Computed values

crystal & case & functional & remark & Arrhenius activation energy of the reaction from the adsorbed state (250 °C) [eV] & log10 of the prefactor of the reaction from the adsorbed state in s⁻¹ (250 °C) & log10 of the rate constant of the reaction from the adsorbed state in s⁻¹ (250 °C) & log10 of the forward rate per site in s⁻¹, ignoring the reverse reaction (250 °C) \\
\hline
amorphous HfO2 with 6.7 OH per nm² & reaction [C6H6O3P]* + HfCl4 → Cl* + [C6H6O3P]HfCl3* at a full inhibitor layer of phenylphosphonic acid (bound by PhPO3H2 + OH* → PC6H5O3* + H* + H2O; 3.3 per nm²), 1.19 nm² cell, gas at 10 Pa & transition-state theory on r2SCAN+rVV10 & not checked against measurements; from a constrained structure, not a true saddle; one patch of a glass that a learned potential made; the top may be a constrained point on the way into the layer; the top of the way in, as none of the reaction's own was located; with estimated vibrations & 0.64 & 13.5 & 7.3 & 3.1 \\